Compound, Space group, System, Functional, Remark, Result
Ag2Li(001) slab, P2/m, film 6.7 angstroms in thickness, DFT (r2SCAN), -, E_surf 0.8 J/m2
MoSi3C4, P3m1, "neutral interstitial Cu atom, simulation box of 32 atoms", DFT (PBEsol), "doubtful: the average over energy may be far from the value at the Fermi level itself, and can even change the other way", electronic DOS in a window of about ±0.4 eV centered on the Fermi energy 0.345 states/eV per atom
tetragonal magnesium fluoride(100) slab, -, film 11.6 angstroms in thickness, DFT (PBEsol), -, electron affinity (EA) 3.1 eV
Mo2S3Se, P2/m, "free-standing 2D crystal, 2-layer slab", DFT-LDA, doubtful, effective mass of electrons 0.76 m0
MoWO4, Cm, "free-standing 2D crystal, 3-layer slab", PBE+D3(BJ), -, cleavage energy Ecl 0.5 J/m2
K2Ge2CS(11-20) slab, P3m1, film 3.5 angstroms in thickness, PET-OMat-S (machine-learned potential), -, E_surf 0.0 J/m2
nickel hydride, -, "slab model of the (001) surface, approximately 9 Å thick", DFT (PBE), -, unit-cell edge length a 2.631 Å; vertical distance between the top and bottom atoms 7.777 Å
PdCo3, Pmm2, "substitutional Ni impurity at the Pd site, substitution level 1/8", DFT-LDA, -, electronic DOS in a window of about ±0.4 eV centered on the Fermi energy 0.943 states/eV per atom; spin polarisation in the vicinity of the Fermi level -54.00 %; total spin magnetic moment of the cell 42.61 μB; max. atomic spin moment ms 1.725 μB
ZnMgO2, Pmc2_1, "substitutional Al impurity at the Zn site, substitution level 1/8", DFT (PBEsol), -, unit-cell edge length a 3.269 Å; cell length b 5.611 Å; length of lattice vector c 5.169 Å; mean dopant-site bond length (CN = 4) 1.802 Å; volume change per atom 0.213 %
CsYO2, P63/mmc, "neutral O interstitial, 32-atom cell", DFT (PBEsol), -, max. displacement of host atoms 0.927 Å
C15 HfW2, Fd-3m, "V substituting for W, 1 in 16", DFT (PBE), -, electronic DOS in a window of about ±0.4 eV centered on the Fermi energy 0.498 states/eV per atom
MoTiC, I-4m2, -, SevenNet-0 (machine-learned potential), -, "c44 75.64 GPa; isotropic Poisson ratio (VRH) 0.289; longitudinal acoustic velocity (polycrystalline average) 6.974 km/s; speed of sound (shear waves, polycrystal) 3.797 km/s; Debye temperature from elastic constants 539.3 K"